1. Mn_i in a-SiN:H ([H] = 20 at.%), charge state q = 0, lowest-energy site per supercell, averaged over supercells: r2SCAN meta-GGA (remark: this method missed its lab check; the glass is a bond-switching model; the guest binds to a flaw of the glass in some cells) d$_{min}$(Mn–X), X = any neighbouring atom 1.86 Å